First-principles data

Crystal  Space group  Functional  Elastic constant C44 [GPa]  Poisson's ratio (Hill average)  Longitudinal speed of sound in a polycrystal [km/s]  Transverse speed of sound in a polycrystal [km/s]  Elastic Debye temperature [K]
Li5PS  P4/mmm  PET-OMat-S (machine-learned potential)  46.69  0.157  7.288  4.649  629.3